DFT results

Ag1 In7 La2 in P4mm | DFT (r2SCAN) | plasma frequency 3.17 eV | rms Fermi velocity 6.24 ×10⁵ m/s | resistivity times mean free path 32.7 ×10⁻¹⁶ Ω m² | lowest plasma frequency 1.74 eV | highest plasma frequency 3.68 eV | resistivity times mean free path along best axis 25.2 ×10⁻¹⁶ Ω m²
As1 Bi1 N1 in C2/m | r2SCAN+rVV10 (remark: elastically unstable) | density 5.86 g/cm³
K2 S4 Zn3 in Ibam | r2SCAN shifted to the HSE06 gap | refractive index at 589 nm (along a) 2.20 | refractive index at 589 nm (along b) 2.18 | refractive index at 589 nm (along c) 2.14
Li2 Rh2 S6 U1 in C2/m | DFT (r2SCAN) | volume 18 Å³/atom